DFT results

When aluminum on zirconium's site in a stack of monoclinic ZrO2(010) sandwiched between TiN(001) electrodes (2.4 Å from the outermost atomic plane of the electrode at interface 1, coordinated by 1 N and 6 O, 9.2×10¹³ cm⁻²) is calculated with HSE06 (remark: one site in one model; a hybrid's energy for a metal is a doubtful reference; not checked against measurements), the E_f at the electrode Fermi level, relative to fcc Al and hcp Zr is 2.38 eV.
We ran HSE06 on interstitial O in a metal/insulator/metal stack of amorphous SiO2 between Ru(0001) electrodes, with 1.1 more O per nm² (distance 9.4 Å to the electrode's outermost atomic plane, interface 1, in the a-SiO2 layer, 10.5×10¹³ cm⁻²) (remark: one site in one model; a lone defect's would differ; includes a false magnetism of the electrode; far spins add noise; only one void was searched; not checked against measurements) and found that its formation energy with the electron reservoir at the electrode Fermi level and O2 molecules as the atomic reservoir is 1.27 eV.
When F on O's site in a stack of monoclinic HfO2(010) between TiN(001) electrodes (7.3 Å from the electrode's outer plane at interface 1, in the monoclinic HfO2, at a site bonded to 3 Hf, 9.4×10¹³ per cm²) is calculated with LAK (remark: one site in one model; not checked against measurements), the E^f at EF of the metal electrode, vs. F2 and O2 molecules is 0.58 eV.
When La on Mo's site in a stack of amorphous Al2O3 between Mo(110) electrodes (0.8 Å from the outermost atomic plane of the electrode at interface 1, coordinated by 3 Al and 10 Mo, 8.9×10¹³ cm⁻²) is calculated with HSE06 (remark: one site in one model; includes a wider rearrangement of the stack; a hybrid's energy for a metal is a doubtful reference; not checked against measurements), the formation energy at the electrode's Fermi level (against double hcp La and bcc Mo) is 0.56 eV.